{"formula": "D022 zirconium trialuminide", "sg": "#139", "xc": "PET-MAD-S 1.6 (machine-learned potential)", "remark": "without LO-TO splitting", "highest-frequency Γ mode without LO–TO splitting [1/cm]": 332}
{"formula": "emplectite (BiCuS2)", "case": "(001)-plane biaxial strain: +2.4%", "xc": "PBEsol+U", "reciprocal of the direction-averaged inverse hole effective mass [m_0]": 3.590}
{"formula": "CaP2Pd2", "sg": "#139", "xc": "AM05", "remark": "without LO-TO splitting", "highest-frequency Γ mode without LO–TO splitting [1/cm]": 466}
{"formula": "AgYO2", "sg": "P63/mmc", "xc": "PBEsol", "wavenumber of the lowest-lying optical phonon at the Brillouin zone centre (negative if imaginary) [1/cm]": 30.15, "average high-frequency dielectric constant": 5.112, "static refractive index n(0) averaged over directions": 2.261, "birefringence Δn (ne − no)": -0.085}
{"formula": "BaCo2Si2", "sg": "P21/c", "xc": "PBE", "E_form [eV atom⁻¹]": -0.47}
{"formula": "PtSSe", "sg": "#2", "case": "62% unlike-species pairs, P-1 ordering", "xc": "r2SCAN+rVV10", "remark": "doubtful: it includes the strain energy of another functional's geometry", "energy relative to the C2/m ordering [meV/atom]": -0.916}
{"formula": "CdTe3Zn2", "sg": "#36", "xc": "PBE", "wavenumber of the lowest-lying optical phonon at the Brillouin zone centre (negative if imaginary) [1/cm]": 32.72}
{"formula": "AlGaInSb3", "sg": "#156", "case": "(0001)-plane biaxial strain: +1%", "xc": "AM05", "V/N [A^3/atom]": 31.4}